Calculated properties

We ran BEEF-vdW on the (010) face of orthorhombic Cl1 Gd1 O3 Se1 (Pnma) (10.5 Å film) and found that its largest spin moment on one atom is 6.757 μB.